Simulation summary

Within PBE, SrFCl (#216) (remark: without LO-TO splitting) is found to have a highest-frequency Γ mode without LO–TO splitting of 217 cm⁻¹.
LiI (#225) (biaxially strained by -1% in the (001) plane) was studied in PBEsol, where its total (electronic + ionic) dielectric constant equals 13.3. In experiments on unstrained LiI (Fm-3m), the static permittivity is 16.85.